| Compound | Space group | Case | Method | Result |
|---|---|---|---|---|
| VRuGa | P6_3/mmc, hexagonal | - | r2SCAN | elastic stiffness coefficient c33 438.3 GPa; elastic stiffness coefficient c44 17.08 GPa; VRH Poisson's ratio 0.387 |
| AgCo2SbTe4 | I-42m, tetragonal | - | PBEsol | elastic stiffness coefficient c33 75.42 GPa; elastic stiffness coefficient c44 1.93 GPa; VRH Poisson's ratio 0.459 |
| Sc4RuIr | I422 | at 4 GPa | HSEsol | elastic stiffness coefficient c33 252.0 GPa; elastic stiffness coefficient c44 14.74 GPa; VRH Poisson's ratio 0.377; longitudinal acoustic velocity (polycrystalline average) 5.000 km s⁻¹; polycrystalline shear wave velocity 2.220 km s⁻¹; θD from the mean sound velocity 280.2 K |
| Mo2RhCo | P4/mmm | - | LDA | elastic stiffness coefficient c33 505.4 GPa; elastic stiffness coefficient c44 198.9 GPa; VRH Poisson's ratio 0.293; longitudinal acoustic velocity (polycrystalline average) 6.821 km s⁻¹; polycrystalline shear wave velocity 3.693 km s⁻¹; θD from the mean sound velocity 519.7 K |
| CaSn2S3 | P-3m1, trigonal | - | PBEsol | elastic stiffness coefficient c33 94.21 GPa; elastic stiffness coefficient c44 50.07 GPa; median photon energy hν for optical transitions 3.223 eV; VRH Poisson's ratio 0.269; longitudinal acoustic velocity (polycrystalline average) 4.937 km s⁻¹; polycrystalline shear wave velocity 2.774 km s⁻¹ |
| KZnP | P-6m2, hexagonal | - | HSE06 | elastic stiffness coefficient c33 53.53 GPa; elastic stiffness coefficient c44 14.18 GPa; VRH Poisson's ratio 0.222; longitudinal acoustic velocity (polycrystalline average) 4.969 km s⁻¹; polycrystalline shear wave velocity 2.972 km s⁻¹; θD from the mean sound velocity 335.7 K |
| Pd5AuBi | P4/mmm, tetragonal | - | PBEsol | elastic stiffness coefficient c33 193.1 GPa; elastic stiffness coefficient c44 54.81 GPa; VRH Poisson's ratio 0.376; longitudinal acoustic velocity (polycrystalline average) 4.033 km s⁻¹; polycrystalline shear wave velocity 1.801 km s⁻¹; θD from the mean sound velocity 234.2 K |
| RbBe4As3 | P4/mmm, tetragonal | constrained to the CsBe4As3 lattice | r2SCAN | elastic stiffness coefficient c33 62.75 GPa; elastic stiffness coefficient c44 19.83 GPa; VRH Poisson's ratio 0.205; longitudinal acoustic velocity (polycrystalline average) 4.553 km s⁻¹; polycrystalline shear wave velocity 2.774 km s⁻¹; θD from the mean sound velocity 342.3 K |
| MgPd5Ag2 | I4/mmm, tetragonal | - | HSE06 | elastic stiffness coefficient c33 169.4 GPa; elastic stiffness coefficient c44 66.34 GPa; VRH Poisson's ratio 0.341; longitudinal acoustic velocity (polycrystalline average) 4.330 km s⁻¹; polycrystalline shear wave velocity 2.129 km s⁻¹; θD from the mean sound velocity 284.0 K |
| GeCO4 | I-4, tetragonal | - | vdW-DF-cx | elastic stiffness coefficient c33 106.3 GPa; elastic stiffness coefficient c44 51.75 GPa; VRH Poisson's ratio 0.269; longitudinal acoustic velocity (polycrystalline average) 5.521 km s⁻¹; polycrystalline shear wave velocity 3.104 km s⁻¹; θD from the mean sound velocity 465.8 K |
| Sb2S2Se | R-3m, rhombohedral | - | r²SCAN+D3(BJ) | elastic stiffness coefficient c33 38.33 GPa; elastic stiffness coefficient c44 19.23 GPa; VRH Poisson's ratio 0.246 |
| ScPt5As | P4/mmm | on the lattice of ScPt5P | PBEsol | elastic stiffness coefficient c33 374.0 GPa; elastic stiffness coefficient c44 103.2 GPa; VRH Poisson's ratio 0.335; longitudinal acoustic velocity (polycrystalline average) 4.839 km s⁻¹; polycrystalline shear wave velocity 2.410 km s⁻¹; θD from the mean sound velocity 324.4 K |
| Zn2SbTi3O8 | R-3m, rhombohedral | - | PBEsol | elastic stiffness coefficient c33 297.6 GPa; elastic stiffness coefficient c44 60.04 GPa; VRH Poisson's ratio 0.313; longitudinal acoustic velocity (polycrystalline average) 6.516 km s⁻¹; polycrystalline shear wave velocity 3.401 km s⁻¹; θD from the mean sound velocity 503.8 K |
| ZrGeO4 | I4_1/amd, tetragonal | - | r2SCAN | elastic stiffness coefficient c33 441.8 GPa; elastic stiffness coefficient c44 90.72 GPa; VRH Poisson's ratio 0.316; longitudinal acoustic velocity (polycrystalline average) 7.870 km s⁻¹; polycrystalline shear wave velocity 4.085 km s⁻¹; θD from the mean sound velocity 598.1 K |
| V2InN | P6_3/mmc, hexagonal | - | PBEsol | elastic stiffness coefficient c33 287.1 GPa; elastic stiffness coefficient c44 102.9 GPa; VRH Poisson's ratio 0.275; longitudinal acoustic velocity (polycrystalline average) 6.271 km s⁻¹; polycrystalline shear wave velocity 3.493 km s⁻¹; θD from the mean sound velocity 495.3 K |
| SrCu2PbSb2 | P-3m1 | - | PBEsol | elastic stiffness coefficient c33 62.45 GPa; elastic stiffness coefficient c44 31.03 GPa; VRH Poisson's ratio 0.286; longitudinal acoustic velocity (polycrystalline average) 3.576 km s⁻¹; polycrystalline shear wave velocity 1.959 km s⁻¹; θD from the mean sound velocity 223.8 K |
| BaPbRuGe2 | I4mm | - | PBEsol | elastic stiffness coefficient c33 118.9 GPa; elastic stiffness coefficient c44 24.30 GPa; VRH Poisson's ratio 0.331; longitudinal acoustic velocity (polycrystalline average) 3.771 km s⁻¹; polycrystalline shear wave velocity 1.894 km s⁻¹; θD from the mean sound velocity 221.6 K |
| LuOF | R-3m, rhombohedral | constrained to the DyOF lattice | r2SCAN | elastic stiffness coefficient c33 138.7 GPa; elastic stiffness coefficient c44 76.90 GPa; VRH Poisson's ratio 0.278; longitudinal acoustic velocity (polycrystalline average) 4.584 km s⁻¹; polycrystalline shear wave velocity 2.542 km s⁻¹; θD from the mean sound velocity 356.2 K |
| NbTi2Si2C5 | P3m1, trigonal | - | PBEsol | elastic stiffness coefficient c33 303.1 GPa; elastic stiffness coefficient c44 41.11 GPa; VRH Poisson's ratio 0.338; longitudinal acoustic velocity (polycrystalline average) 8.168 km s⁻¹; polycrystalline shear wave velocity 4.039 km s⁻¹; θD from the mean sound velocity 588.7 K |
| TaNb6 | I4/mmm, tetragonal | - | r2SCAN | elastic stiffness coefficient c33 257.2 GPa; elastic stiffness coefficient c44 18.07 GPa; VRH Poisson's ratio 0.418; longitudinal acoustic velocity (polycrystalline average) 4.757 km s⁻¹; polycrystalline shear wave velocity 1.785 km s⁻¹; θD from the mean sound velocity 230.0 K |
| BaCoRhP2 | I-4m2, tetragonal | - | PBEsol | elastic stiffness coefficient c33 129.8 GPa; elastic stiffness coefficient c44 49.63 GPa; VRH Poisson's ratio 0.261; longitudinal acoustic velocity (polycrystalline average) 5.037 km s⁻¹; polycrystalline shear wave velocity 2.863 km s⁻¹; θD from the mean sound velocity 360.7 K |
| MgY3Ga2 | P4/mmm, tetragonal | - | r2SCAN | elastic stiffness coefficient c33 78.83 GPa; elastic stiffness coefficient c44 54.87 GPa; VRH Poisson's ratio 0.250; longitudinal acoustic velocity (polycrystalline average) 4.655 km s⁻¹; polycrystalline shear wave velocity 2.688 km s⁻¹; θD from the mean sound velocity 307.3 K |
| Ta2PtNiCu2Al2 | P-4m2, tetragonal | - | HSE06 | elastic stiffness coefficient c33 242.1 GPa; elastic stiffness coefficient c44 86.17 GPa; VRH Poisson's ratio 0.366; longitudinal acoustic velocity (polycrystalline average) 4.834 km s⁻¹; polycrystalline shear wave velocity 2.219 km s⁻¹; θD from the mean sound velocity 307.1 K |
| BaMgAg2P2O8 | P-3 | - | r2SCAN | elastic stiffness coefficient c33 127.8 GPa; elastic stiffness coefficient c44 41.66 GPa; VRH Poisson's ratio 0.302; longitudinal acoustic velocity (polycrystalline average) 5.489 km s⁻¹; polycrystalline shear wave velocity 2.923 km s⁻¹; θD from the mean sound velocity 418.7 K |
| LaRu2Zn2C | P4/mmm, tetragonal | - | PBEsol | elastic stiffness coefficient c33 240.2 GPa; elastic stiffness coefficient c44 75.62 GPa; VRH Poisson's ratio 0.259; longitudinal acoustic velocity (polycrystalline average) 5.774 km s⁻¹; polycrystalline shear wave velocity 3.293 km s⁻¹; θD from the mean sound velocity 437.6 K |
| CsSrBi | P4/nmm | - | LDA | elastic stiffness coefficient c33 28.37 GPa; elastic stiffness coefficient c44 4.21 GPa; VRH Poisson's ratio 0.314; longitudinal acoustic velocity (polycrystalline average) 2.266 km s⁻¹; polycrystalline shear wave velocity 1.180 km s⁻¹; θD from the mean sound velocity 109.8 K |
| FeGe2C6P6 | P-3, trigonal | constrained to the FePb2C6P6 lattice | r²SCAN+rVV10 | elastic stiffness coefficient c33 7.15 GPa; elastic stiffness coefficient c44 9.06 GPa; VRH Poisson's ratio -0.400 |
| Nb4Ni3 | P6/mmm, hexagonal | - | PBEsol | elastic stiffness coefficient c33 420.4 GPa; elastic stiffness coefficient c44 85.06 GPa; VRH Poisson's ratio 0.279; longitudinal acoustic velocity (polycrystalline average) 6.303 km s⁻¹; polycrystalline shear wave velocity 3.490 km s⁻¹; θD from the mean sound velocity 476.5 K |
| Ba2TiPbO6 | P4/mmm, tetragonal | - | PBEsol | elastic stiffness coefficient c33 263.4 GPa; elastic stiffness coefficient c44 80.64 GPa; VRH Poisson's ratio 0.250; longitudinal acoustic velocity (polycrystalline average) 5.909 km s⁻¹; polycrystalline shear wave velocity 3.413 km s⁻¹; θD from the mean sound velocity 467.2 K |
| Pb2Cd3SnS6 | P3m1, trigonal | - | PBEsol | elastic stiffness coefficient c33 104.4 GPa; elastic stiffness coefficient c44 39.27 GPa; median photon energy hν for optical transitions 2.887 eV; VRH Poisson's ratio 0.309; longitudinal acoustic velocity (polycrystalline average) 4.131 km s⁻¹; polycrystalline shear wave velocity 2.171 km s⁻¹ |
| H4GeNCl3 | R3, rhombohedral | - | r²SCAN+rVV10 | elastic stiffness coefficient c33 11.06 GPa; elastic stiffness coefficient c44 10.32 GPa; VRH Poisson's ratio 0.278 |
| NiVSb2 | P6_3/mmc, hexagonal | - | HSE06 | elastic stiffness coefficient c33 205.5 GPa; elastic stiffness coefficient c44 96.18 GPa; VRH Poisson's ratio 0.291; longitudinal acoustic velocity (polycrystalline average) 5.061 km s⁻¹; polycrystalline shear wave velocity 2.746 km s⁻¹; θD from the mean sound velocity 348.7 K |